Compound & Case & Theory & Remark & Result \\
\hline
In$_{2}$O$_{3}$ in the amorphous phase & In atom (with a share of the trapped electrons; neighbours O at 2.12, 2.13 and 2.14 Å; nearest metal In at 2.88 Å; 1.76 Å from the defect) at an O vacancy (charge 0; the missing O was bonded to 3 In; nearest metals In at 1.8 Å, In at 2.0 Å, In at 2.6 Å, In at 3.5 Å and In at 3.8 Å) & LAK on r²SCAN geometries & such values missed their lab check, which had only other elements; a learned potential made the glass; the structure isn't a minimum in HSE06 & quadrupole coupling C_Q of ¹¹⁵In -221 MHz; field-gradient asymmetry η 0.37 \\
non-crystalline In-Ga oxide of metal composition In:Ga = 3:1 & In atom (with a share of the trapped electrons; neighbours O at 2.13, 2.14 and 2.24 Å; nearest metal In at 2.78 Å; 1.3 Å from the defect) at an O vacancy with one H 2.3 Å away (charge -1; as H on metal; the missing O was bonded to 3 In; the metals nearest to the vacant site are In at 1.3 Å, In at 2.0 Å, In at 2.5 Å, In at 3.7 Å and In at 3.8 Å) & LAK on r²SCAN geometries & such values missed their lab check, which had only other elements; a learned potential made the glass; the structure isn't a minimum in HSE06; it may ionize in a larger cell; metals trap two of the electrons, and in HSE06 such forms are almost never as stable as charge +1 & quadrupole coupling C_Q of ¹¹⁵In 271 MHz; field-gradient asymmetry η 0.67 \\
amorphous 3:2:1 indium-gallium-zinc oxide & In atom (bonded to 5 O; to 6 O without the defect; 2.42 Å from the defect) at an O vacancy (charge +2; the missing O was bonded to 2 In and 1 Ga; nearest metals Ga at 2.1 Å, In at 2.4 Å, In at 2.4 Å, In at 3.5 Å and Ga at 3.7 Å) & LAK on r²SCAN geometries & such values missed their lab check, which had only other elements; a learned potential made the glass & quadrupole coupling C_Q of ¹¹⁵In 271 MHz \\
amorphous In-Ga oxide (In:Ga = 1:1) & In atom (bonded to 5 O at 2.05 to 2.17 Å), defect-free, quenched sample 5 & HSE06 on r²SCAN geometries & such values missed their lab check, which had only other elements; a learned potential made the glass; the sign means little, as η is near 1 & quadrupole coupling C_Q of ¹¹⁵In 101 MHz \\